Calculated properties

crystal & space group & functional & magnetization M [Bohr magnetons per atom] \\
\hline
WMoSe4 & P-6m2 & r2SCAN+rVV10 & 0.00 \\
CdBi9Ca4SbO30 & No. 149 & r2SCAN+rVV10 & 0.00 \\
intermetallic Ti3Mo3Re & No. 62 & r2SCAN & 0.00 \\
zinc perrhenate & No. 164 & r2SCAN & 0.00 \\